crystal	space group	system	expt.	theory	remark	result
V2N	P-31m	-	formation enthalpy -264.5 kJ/mol (298 K)	r²SCAN+rVV10 on rescaled r²SCAN geometries	-	E_form -1.13 eV/atom
ordered Si0.5Ge0.5	F-43m	germanium recoil atom, 144-atom cell, T = 0 K, struck atom bound to 4 Si atoms, initial momentum tilted about 3° from [100] and 52° from the direction of a bonding partner, Si atom 4.2 Å forward along the recoil axis at a lateral offset of 1.8 Å	-	r²SCAN molecular dynamics	-	maximum excursion d_max of the primary knock-on atom (PKA) following a recoil of 17.2 eV 5.68 angstrom
the Al-rich antiphase boundary on (1 0 0) with displacement vector 1/2[1 -1 1] in CsCl-type RhAl	-	-	-	PBEsol + Landauer transport	the same calculation in r2SCAN missed its lab check on pure metals' clean boundaries	resistance-area product 1.21 fΩ m²; mean electron reflection probability 36.9 %; ballistic Landauer conductance per unit area 0.3036 ×10¹⁵ S/m²
gas-phase reaction e + (TaCl5)2 → TaCl5⁺ + TaCl5 + 2e (dissociative ionisation)	-	-	-	PBE0-D3(BJ)//ωB97X-D3(BJ)	not checked against measurements	thermochemical threshold Eth(0 K) 10.83 eV
rock salt Al0.75Sc0.25N with Be on 4.17% of the cation sites and O on 4.17% of the anion sites	-	stress-free, one quasi-random Al34Sc12Be2N46O2 cell	-	HSE06 on r²SCAN+rVV10 geometries	not checked against measurements	E_VBM − E_VBM(wurtzite), aligned at the anions 1.01 eV; LUMO level relative to the wurtzite phase's LUMO, aligned at the anions -0.63 eV
monoclinic ZrO2, space group P21/c, with Ge substituted on 6.25% of the cation sublattice	-	lattice-matched to the polar phase's (111) plane under -2% biaxial strain, own minimum-energy orientation, cation disorder from a single Zr30Ge2O64 SQS	-	r²SCAN+rVV10	the monoclinic phase is strongly distorted	volume/cation 34.60 Å3; half the trace of the in-plane stress tensor (tensile positive) -1.7 GPa
near-interfacial V_O in an amorphous Al2O3/SiO2 bilayer, both layers amorphous	-	a-SiO2 side, 3.1 Å from interface 1, site with 2 Si nearest neighbors	-	HSE06 hybrid DFT	one site in one model; a metastable level; includes a wider rearrangement of the stack; this method missed its lab check; includes rebonding	optical (vertical) transition level ε_opt(+1→+2) with respect to the valence band maximum of amorphous Al2O3 0.33 eV; Franck-Condon relaxation energy in charge state +2 after the vertical transition from +1 2.35 eV; mass-weighted displacement ΔQ between charge states +2 and +1 8.0 amu^½ Å
OH-terminated amorphous InGaZnO4 (6.9 OH nm⁻²)	-	intact adsorbed SiMe3(NMe2), θ = 0.86 nm⁻²	-	r²SCAN on r²SCAN+rVV10 geometries	one small patch, and a learned potential made the glass; the surface is metastable, as it has a lower form	vacuum level (VL) shift due to the adsorbate, referenced to the adsorbate-free surface -0.32 eV